Simulation summary

ωB97M-V//ωB97X-D3(BJ) predicts that gaseous AlF3(PMe3) (name: trifluoro(trimethylphosphine)aluminium) has a contribution of phosphorus 3p atomic orbitals to the molecular orbital that loses an electron on vertical ionization of 46 %, a contribution of fluorine 2p atomic orbitals to the molecular orbital that loses an electron on vertical ionization of 19 %, a contribution of carbon 2p atomic orbitals to the molecular orbital that loses an electron on vertical ionization of 11 %, a contribution of hydrogen 1s atomic orbitals to the molecular orbital that loses an electron on vertical ionization of 9 %, a contribution of phosphorus 3s atomic orbitals to the molecular orbital that loses an electron on vertical ionization of 5 % and a root-mean-square radius of the orbital emptied on vertical ionisation of 2.0 Å.